When the 119Sn Mössbauer parameters of SrAgSn (No. 62) is calculated with r²SCAN, the δ_IS (Sn, rel. to CaSnO3 or SnO2) is 1.97 mm/s, the electric quadrupole splitting at the tin nucleus is -1.01 mm/s, the zz component of the Sn electric-field-gradient tensor in its principal axis system is 12.1 ×10²¹ V/m² and the electric field gradient asymmetry η at the tin nucleus is 0.23. When Zr2Rh3Ir3 (Pmmm) is calculated with r²SCAN, the hyperbolic spectral bandwidth Δ(ħω) is 0.00 eV and the absorptive part ε_2 of the interband dielectric function averaged from 800 to 2500 nm is 41.